r2SCAN+U run on orthorhombic BiMn2PtO8 in Cmmm, #65 finished: Bi 6s PDOS at E_F (states/eV/Bi atom) = 0.028, Bi 6p PDOS at E_F (states/eV/Bi atom) = 0.013, Mn 3d PDOS at E_F (states/eV/Mn atom) = 0.24, Pt 5d PDOS at E_F (states/eV/Pt atom) = 0.050, O 2p PDOS at E_F (states/eV/O atom) = 0.055
r2SCAN run on tetragonal CrPt6Al in P4/mmm, #123 finished: CIE L* = 82, CIELAB red-green coordinate a* = 2, CIELAB yellow-blue coordinate b* = -2, C* value in CIELAB color space = 3